Ni8Sn in I4/mmm / r²SCAN / density 9.48 g/cm^3 / decomposition energy (negative if stable) 54 meV atom⁻¹ / atomization energy per atom 4.50 eV atom⁻¹ / DOS at the Fermi level 1.03 per eV per atom
rhombohedral Li$_4$Sn$_3$O$_8$ in R$\bar{3}$m / r²SCAN / E$_{form}$ -1.97 eV atom⁻¹